First-principles data

Task: estimate the r²SCAN result for GePb<sub>2</sub>SiC<sub>3</sub>Sn (No. 1).
Answer: average bond length from Pb to its 3 closest atoms 2.379 Å

Q: What does r²SCAN give for Pb<sub>2</sub>SrRb<sub>2</sub>Se<sub>4</sub> (No. 12)?
A: The average bond length from Pb to its 3 closest atoms is 2.807 Å.